Simulation summary

* gaseous n-C3F7OCH3⁺, doublet, in loosely held pieces, cation of: heptafluoropropyl methyl ether: ωB97X-D3(BJ) O Hirshfeld charge -0.01 e, minimum Hirshfeld atomic charge q(F) -0.07 e, maximum Hirshfeld partial charge among the F atoms 0.08 e, Hirshfeld Nα − Nβ for the O atom 0.02, least positive Hirshfeld spin population of any fluorine atom 0.00, maximum Hirshfeld spin population on a single F atom 0.12
* gaseous HOCl, name: hypochlorous acid: ωB97X-D3(BJ) O Hirshfeld charge -0.20 e, H Hirshfeld charge 0.19 e, Cl Hirshfeld charge 0.01 e
* gaseous OH⁺, triplet, cation of: hydroxyl radical: ωB97X-D3(BJ) O Hirshfeld charge 0.62 e, H Hirshfeld charge 0.38 e, Hirshfeld Nα − Nβ for the O atom 1.95, Hirshfeld Nα − Nβ for the H atom 0.05
* gaseous Cl2O⁺, doublet, cation of: dichlorine monoxide: ωB97X-D3(BJ) O Hirshfeld charge 0.11 e, Hirshfeld charge per Cl atom 0.44 e, Hirshfeld Nα − Nβ for the O atom 0.42, Hirshfeld ρs per Cl atom 0.29